Simulation summary

HfSi3O8 in Immm by r²SCAN (remark: doubtful: the cell and its end members may not have kept one structure) → mixing energy relative to HfO2 and SiO2 in the P42/mnm structure 180.0 meV/atom